Computed values

According to HSE06 on r2SCAN geometries, an O atom (bonded to 4 In; 2.82 Å from the defect) at an O vacancy holding one H (charge -1; as H on metal; the missing O was bonded to 3 In; nearest metals In at 1.5 Å, In at 2.1 Å, In at 2.4 Å, Zn at 2.4 Å and In at 3.6 Å) in amorphous indium zinc oxide with an atomic In:Zn ratio of 2:1 (remark: such values missed their lab check; a learned potential made the glass; it may ionize in a larger cell; metals trap two of the electrons, and in HSE06 such forms are almost never as stable as charge +1; includes a lasting rearrangement of the glass) has an oxygen-17 quadrupolar coupling C_Q of 1.87 MHz. At the PBE0-D3(BJ)/SMD//B3LYP-D4 level, aqueous-phase H$_2$O$_2$ oxidation of the Si-H bond in Si(OH)$_3$-H (3 extra explicit H2O, [etchant] = 1 M, multistep oxidation pathway) (remark: this method missed its lab check) shows a relative Gibbs energy of the pre-reactive complex (25 °C, separated reactants as zero) of 12.4 kJ/mol, a ΔG at 25 °C from the separated reactants to the first transition state (Si–O bond formation with hydrogen transfer) of 72.0 kJ/mol, a Gibbs free energy of the intermediate (adduct) relative to the separated reactants at 25 °C of 69.7 kJ/mol, a ΔG(25 °C) for separated reactants → TS2 (Si–H and O–O cleavage with H–O formation and H transfer) of 104.2 kJ/mol and a ΔG of the product complex vs. separated reactants (25 °C) of -434.7 kJ/mol. At the r2SCAN+rVV10 level, Ta(NtBu)(NEt2)3 adsorbed on bare monoclinic ZrO2(-111) (coverage 0.56 per nm², reacted: split into TaC12H29N3 (on O and Zr) and C4H10N (on Zr), 1 Ta-N bond opened) (remark: not checked against measurements; other products may be lower) shows a ΔE$_{ads}$, reactive, from the gas phase (exothermic < 0) of -2.96 eV. At the PBE0-D3(BJ)//ωB97X-D3(BJ) level, the gas-phase dissociative electron attachment e⁻ + InCl3(OMe2) → InCl2(OMe2)⁻ + Cl (remark: not checked against measurements) shows a minimum energy thermochemically required for the reaction at 0 K of 1.11 eV. At the r2SCAN level, antipolar Pbca-Hf$_{0.5}$Zr$_{0.5}$O$_2$ with 25% of the host cations replaced by germanium (σ = 0, single SQS configuration, Hf$_{12}$Zr$_{12}$Ge$_8$O$_{64}$) (remark: not checked against measurements) shows a minimum pseudocubic lattice parameter of 4.988 angstrom, a second-longest pseudocubic lattice parameter of 5.068 angstrom and a longest pseudocubic lattice parameter of 5.189 angstrom. According to harmonic transition-state theory on rev-vdW-DF2, the reaction Mo(N(CH3)2)2(NH3)* → Mo(N(CH3)2)2* + NH3* on Mo/N-terminated β-Mo2N(001) (remark: this method missed its lab check on barriers) has a base-10 logarithm of the forward reaction rate constant in s⁻¹ at 200 °C of 3.8, a base-10 logarithm of the forward reaction rate constant in s⁻¹ at 300 °C of 5.9 and a base-10 logarithm of the forward reaction rate constant in s⁻¹ at 400 °C of 7.4. At the r2SCAN level, bcc W Σ3 (112)[1$\bar{1}$0] symmetric tilt grain boundary containing B solute (solute concentration at the boundary of 1 atom/0.74 nm²) (remark: this method missed its lab check) shows an E$_{seg}$,min (from a bulk W interstitial site, negative if bound) of -1.70 eV. At the RPBE ΔSCF on r2SCAN+rVV10 geometries level, a C atom (bonded to H, 2 C and Hf, and to Ru of the surface; one of 5 alike) of intact adsorbed HfCp2Me2 on bare Ru(0001) slab (surface coverage 0.99 nm⁻²) (remark: its lab check passed, but had no case like this; at best metastable, as a reacted form is lower) shows a C 1s core-level binding energy relative to E$_F$ (calibrated against one experimental peak) of 284.76 eV.